crystal; case; method; remark; log10 of the rate constant of crossing the barrier in s⁻¹ (from the adsorbed state, 300 °C); log10 of the rate constant of crossing the barrier in s⁻¹ (from the adsorbed state, 400 °C)
SiO₂(101) (α-cristobalite, 4.9 single silanols/nm²); reaction O-H* + Si3H8 → O-SiH2(SiH3)* + SiH4 (first ligand exchange), simulation cell of area 1.63 nm²; transition-state theory on rev-vdW-DF2//r2SCAN+rVV10; r2SCAN+rVV10 missed its lab check on barriers; -3.2; -1.0